Simulation summary

Calculations on Sc on Al's site next to a vacancy of N in wurtzite AlN (space group P63mc) (charge 0, spin 1/2, about Cs symmetry, nucleus: N with 4 Al at 1.88 to 1.90 Å, 4.23 Å from the atom with the most spin, mean of 2 alike) with PBEsol on HSE06 geometries yield an isotropic part of the nitrogen-14 hyperfine tensor of 3.68 MHz, a ¹⁴N dipolar HFCC A$_{dip}$ (A∥ = A$_{iso}$ + 2A_dip) of 0.53 MHz, an e²Qq/h (¹⁴N) of 0.25 MHz and a Voronoi atomic spin population ρ of 0.011 electrons. Calculations on a Cd substitutional on Ga complexed with a Ca substitutional on Ga (Cd$_{Ga}$–Ca$_{Ga}$) in wurtzite gallium(III) nitride (charge -1, spin 1/2, about Cs symmetry, nucleus: N with 4 Ga at 1.93 to 1.96 Å, 2.91 Å from the atom with the most spin, mean of 2 alike) with r2SCAN on HSE06 geometries (remark: in a test radical the isotropic part was over 25% off the all-electron value) yield an isotropic part of the nitrogen-14 hyperfine tensor of 3.04 MHz and a ¹⁴N dipolar HFCC A$_{dip}$ (A∥ = A$_{iso}$ + 2A_dip) of 2.33 MHz. With r2SCAN on HSE06 geometries, we obtain for a Pd substitutional on Si (Pd$_{Si}$) in beta-silicon nitride (charge -1, spin 3/2, about Cs symmetry, nucleus: N with 2 Si at 1.68 Å and 1 Pd at 2.03 Å, 2.03 Å from the atom with the most spin) (remark: the ground state is unsure; in a test radical the isotropic part was over 25% off the all-electron value) an isotropic part of the nitrogen-14 hyperfine tensor of 20.2 MHz and a ¹⁴N dipolar HFCC A$_{dip}$ (A∥ = A$_{iso}$ + 2A_dip) of 2.62 MHz. Calculations on C on N's site next to a vacancy of B in BN (space group F-43m) (charge 0, spin 1, about C3v symmetry, nucleus: N with 3 B at 1.53 Å, with the most spin, mean of 3 alike) with PBEsol on HSE06 geometries yield an isotropic part of the nitrogen-14 hyperfine tensor of 17.8 MHz, a ¹⁴N dipolar HFCC A$_{dip}$ (A∥ = A$_{iso}$ + 2A_dip) of 12.3 MHz, an e²Qq/h (¹⁴N) of 1.48 MHz and a Voronoi atomic spin population ρ of 0.473 electrons.